DFT results

## P-doped Σ3 (111)[1-10] symmetric tilt grain boundary of fcc Rh, substituting for Rh on the boundary plane, one solute atom per 0.75 nm²
r²SCAN results
remark: this method missed its lab check
segregation energy relative to a substitutional site in bulk Rh (negative = favorable segregation): -0.07 eV